Simulation summary

Task: estimate the DFT-r2SCAN result for MgRh6Y5 [Immm].
Answer: E_form -0.82 eV atom⁻¹

Q: What does DFT-r2SCAN give for YbMgGe [Pnma]?
A: The E_form is -0.66 eV atom⁻¹.